- single-layer NbOI2 sheet with the NbOI2-type lattice, at -2% strain along the halogen-bridged axis with the other axis held, in a form with no polar shift, on the polar form's lattice: LDA (remark: not checked against measurements; it has no polar well) energy relative to the polar phase 0.0 meV per 8-atom cell
- NbOI2-type monolayer of NbOClBr (Cl above, Br below), with the ferroelectric distortion removed, cell fully relaxed: LDA (remark: not checked against measurements) energy relative to the polar phase 0.37 meV per 8-atom cell
- an NbOI2-type monolayer of NbOCl2, at -1% biaxial strain, in a form with no polar shift, on the polar form's lattice: r2SCAN (remark: not checked against measurements) energy relative to the polar phase 18.29 meV per 8-atom cell
- an NbOI2-type monolayer of TiOCl2, in a form that is antipolar, with alternate rows of cells reversed, on the polar form's lattice: LDA (remark: not checked against measurements) energy relative to the polar phase 1.1 meV per 8-atom cell
- an NbOI2-type monolayer of NbOClI (Cl above, I below), lowest form kept from a search in a 1×2 cell, on the polar form's lattice, space group P1: r²SCAN+rVV10 (remark: not checked against measurements; only roughly relaxed, and may have returned to the polar or another known form) energy relative to the polar phase 1 meV per 8-atom cell, magnitude of the electrostatic potential step across it 1.04 V, vertical centre-to-centre distance between the highest and lowest atoms 4.24 angstrom
- single TaOCl2 sheet adopting the NbOI2 crystal structure, undistorted form, cell fixed to the polar phase: r2SCAN (remark: not checked against measurements; it has no polar well) energy relative to the polar phase 0.0 meV per 8-atom cell
- single ZrOF2 sheet adopting the NbOI2 crystal structure, with the ferroelectric distortion removed, cell fully relaxed: LDA (remark: not checked against measurements; it has no polar well) energy relative to the polar phase 0.0 meV per 8-atom cell
- single TiOF2 sheet adopting the NbOI2 crystal structure, in a form with the cell's two metals shifted opposite ways, on the polar form's lattice: LDA (remark: not checked against measurements; the polar form is unstable) energy relative to the polar phase -30.18 meV per 8-atom cell
- single TiOBr2 sheet adopting the NbOI2 crystal structure, in a form with the cell's two metals shifted opposite ways, on the polar form's lattice: r2SCAN (remark: not checked against measurements) energy relative to the polar phase 2.13 meV per 8-atom cell